DFT-r2SCAN predicts that ordered GaSc1.5Al0.5N2P (space group Cm) has a hole effective mass (harmonic mean over directions) of 1.702 m0.
DFT-PBEsol gives Na4H4Cl5F3 (space group Cm) (remark: doubtful) a hole effective mass (harmonic mean over directions) of 2.097 m0.
r2SCAN+rVV10 predicts that Zn2HgSe2Te (space group P3m1) has a hole effective mass (harmonic mean over directions) of 0.139 m0.
DFT-PBEsol gives ordered Ta1.5Nb0.5S5 (space group P1) (remark: doubtful: the gap is so narrow that the bands may be inverted) a hole effective mass (harmonic mean over directions) of 0.234 m0.
DFT-r2SCAN predicts that In2Al5GaP6Sb2 (space group Pm) has a hole effective mass (harmonic mean over directions) of 0.243 m0 and a mixing enthalpy with respect to R3m InAl3P3Sb and R3m InGa3P3Sb of -13.03 meV/atom.
optPBE-vdW predicts that PdCsC2N2Br (space group I4/mmm) has a hole effective mass (harmonic mean over directions) of 1.044 m0.
r2SCAN+D3(BJ) gives ordered ZrIBr0.75Cl0.25 (space group P1) a hole effective mass (harmonic mean over directions) of 0.976 m0, an isotropic shear modulus μ (Hill approximation) of 15.84 GPa, a VRH Young's modulus of 39.21 GPa, a mixing enthalpy with respect to Cm ZrICl and Cm ZrIBr of 1.250 meV/atom and a Hill-averaged Poisson ratio of 0.238.
DFT-r2SCAN predicts that Tl2CaBr4 (space group C2/m) has a hole effective mass (harmonic mean over directions) of 1.166 m0.
DFT-r2SCAN predicts that VLi2KO4 (space group I-42m) (remark: doubtful) has a hole effective mass (harmonic mean over directions) of 2.913 m0.
TASK predicts that ordered Sn0.5Si0.5C3 (space group I-4) has a hole effective mass (harmonic mean over directions) of 0.372 m0 and a median photon energy of the optical transitions of 7.721 eV.
DFT-PBEsol gives In2SrI4 (space group C2/m) a hole effective mass (harmonic mean over directions) of 1.342 m0, an isotropic shear modulus μ (Hill approximation) of 5.40 GPa, a VRH Young's modulus of 13.90 GPa, a Hill-averaged Poisson ratio of 0.286 and an isotropic aggregate VP of 1.945 km/s.
DFT-r2SCAN gives VRb2F2Cl4 (space group C2/m) (remark: doubtful) a hole effective mass (harmonic mean over directions) of 4.149 m0.
DFT-PBEsol predicts that ordered AlP0.6As0.4 (space group C2) has a hole effective mass (harmonic mean over directions) of 0.302 m0, an isotropic shear modulus μ (Hill approximation) of 42.95 GPa, a VRH Young's modulus of 109.5 GPa, a Hill-averaged Poisson ratio of 0.275 and a calculated Vickers hardness (empirical relation) of 6.485 GPa.
vdW-DF2 predicts that GaAlS3 (space group Pnma) has a hole effective mass (harmonic mean over directions) of 2.677 m0.
DFT-PBEsol predicts that ordered Ag2CdSi0.5Ge0.5S4 (space group Pm) has a hole effective mass (harmonic mean over directions) of 0.568 m0, a median photon energy of the optical transitions of 5.136 eV and a mixing enthalpy with respect to Pmn21 Ag2CdSiS4 and Pmn21 Ag2CdGeS4 of 0.488 meV/atom.
PBEsol+U gives AgCuNa4Cs2O4 (space group Cmmm) (remark: doubtful) a hole effective mass (harmonic mean over directions) of 2.467 m0.
DFT-PBEsol gives Ca2Sr2SO3 (space group Imm2) a hole effective mass (harmonic mean over directions) of 1.065 m0 and a frequency of the highest optical mode at Γ in the computed cell of 412.7 cm-1.
DFT-r2SCAN predicts that AlGa3As3Sb (space group Cm) has a hole effective mass (harmonic mean over directions) of 0.157 m0 and a mixing enthalpy with respect to Pm Ga4As3Sb and Pm Al4As3Sb of 1.826 meV/atom.
rVV10 gives a sheet of In2SeS (space group Imm2) (1 layer) a hole effective mass (harmonic mean over directions) of 3.770 m0.
HISS gives InAl4N5 (space group I-4) (remark: doubtful) a hole effective mass (harmonic mean over directions) of 0.683 m0.
DFT-r2SCAN predicts that ordered KI0.5Br1.5 (space group C2/m) (remark: doubtful) has a hole effective mass (harmonic mean over directions) of 3.065 m0.
BEEF-vdW gives SnAg2BeS4 (space group I-4) (remark: doubtful) a hole effective mass (harmonic mean over directions) of 0.599 m0.
DFT (LDA) predicts that PtSn3S8 (space group P2/m) has a hole effective mass (harmonic mean over directions) of 1.742 m0.
r2SCAN+D3(BJ) predicts that Sb6STe8 (space group Cm) has a hole effective mass (harmonic mean over directions) of 0.173 m0.